compound	space group	method	formation enthalpy [eV atom⁻¹]
ordered BaI1.75Cl0.25	Pm, #6	LDA	-2.28
ordered Mg0.8Zn0.2O	I4/m, #87	PBEsol	-2.54